First-principles data

formula & symmetry & functional & result \\
\hline
C12H10Cl2N2 & P2_1/c & r2SCAN+rVV10 & C 2p orbital occupancy per atom 2.8; barycentre of the filled part of the C 2p band referenced to the valence band edge E_v -4.72 eV; H 1s orbital occupancy per atom 0.7; barycentre of the filled part of the H 1s band referenced to the valence band edge E_v -5.55 eV; N 2p orbital occupancy per atom 3.6; barycentre of the filled part of the N 2p band referenced to the valence band edge E_v -3.12 eV \\
Y2AgZn2 & C2/m & DFT-r2SCAN & PDOS(E_F) of yttrium 4d orbitals per eV per atom of Y 0.97; PDOS(E_F) of silver 4d orbitals per eV per atom of Ag 0.048; PDOS(E_F) of zinc 3d orbitals per eV per atom of Zn 0.010 \\